Within DFT-HSE06, Sb2Si2O7 (space group C2/m, No. 12) is found to have a calculated band gap of 3.3 eV.
TaNi5 (space group P2/m, No. 10) was studied in DFT-HSE06, where its calculated band gap equals 0.0 eV.
Within DFT-HSE06, the Sr2MgZn(110) surface (space group P4/mmm, No. 123) (film thickness 13.7 Å) is found to have a calculated band gap of 0.0 eV.
Within DFT-HSE06, the YScCSe(11-20) surface (space group R3m, No. 160) (film thickness 5.4 Å) is found to have a calculated band gap of 1.2 eV.
In the lab, bulk SnAu (B8_1, P63/mmc) shows a band gap of 0 eV (a metal, no gap). Within DFT-HSE06, the SnAu(110) surface (space group Pm-3m, No. 221) (film thickness 7.4 Å) is found to have a calculated band gap of 0.0 eV.
The (001) surface of Nb2O2F3 (space group C2/c) (8.1 Å film) was studied in DFT-HSE06, where its calculated band gap equals 0.0 eV.
Within BEEF-vdW, the TaNb2Ge6(001) surface (space group C222, No. 21) (film thickness 20.2 Å) is found to have a calculated band gap of 0.0 eV.
Within DFT-r2SCAN, a (10-11)-oriented slab of V7Co6 (thickness ≈ 8 Å, Ni substituted for the outermost Co) (remark: doubtful) is found to have a calculated band gap of 0.0 eV.